| Crystal | Space group | System | Functional | Computed band gap [eV] |
|---|---|---|---|---|
| orthorhombic hafnium tantalum silicide (HfTa3Si4) | Pmma | under 6 GPa | LDA (VWN) | 0.0 |
| hexagonal TiSiC2 | P6_3mc | biaxially strained by +3% in the (0001) plane | HSE06 hybrid DFT | 2.1 |
| rhombohedral lithium tantalum niobium oxide (Li2TaNbO6) | R-3 | uniaxial strain ε = +4.5% along [0001] | DFT (PBE) | 2.6 |
| In6AlP3Sb4 | Cm | at 0.5 GPa | r2SCAN meta-GGA | 0.0 |